Calculated properties

Li2MnCl4 in I-4, No. 82, UUD spin structure by BEEF-vdW -> maximum spin magnetic moment on a single atom 4.432 μB, E − E(FM start) -0.766 meV per Mn atom
α-Fe2O3 in R-3c, No. 167 by M06-SX -> maximum spin magnetic moment on a single atom 4.326 μB [observed: ordered moment = 4.9 μB (α, for Fe)]
MgMnBr6 in P312, No. 149 by DFT-PBEsol -> maximum spin magnetic moment on a single atom 2.868 μB, MAE per atom (> 0 for easy axis) -0.171 meV per atom, magnetocrystalline anisotropy constant K (K > 0 for an easy axis) -1.106 MJ/m³, orbital moment of the most magnetic element 0.048 μB
SrBiFeNbO6 in R3, No. 146, biaxially strained by -0.75% in the (0001) plane by DFT-HSE06 -> maximum spin magnetic moment on a single atom 3.584 μB, energy relative to the unstrained structure 1.254 meV per atom, avg. in-plane stress (+ = tension) -2.049 GPa
LaNiO6Cl in P312, No. 149 by r2SCAN+rVV10 (remark: not the ground state) -> maximum spin magnetic moment on a single atom 1.633 μB
hexagonal Gd2O3 in P-3m1, No. 164 by SOGGA11 -> maximum spin magnetic moment on a single atom 6.780 μB
Rb3MnCl5 in I4/mcm, on the lattice of Cs3MnCl5 by r2SCAN+rVV10 -> maximum spin magnetic moment on a single atom 4.398 μB
Sr2RuFeO6 in C2/m, No. 12, +1% [100] uniaxial strain by DFT-HSE06 -> maximum spin magnetic moment on a single atom 4.146 μB, energy relative to the unstrained structure 0.919 meV per atom, uniaxial stress σ (positive in tension) 2.448 GPa